R-3c LaCuO3(10-14) on Pm-3m SrTiO3(110) by r2SCAN+rVV10 => shortest interatomic distance across the interface 1.92 Å, interface dipole potential 0.0685 eV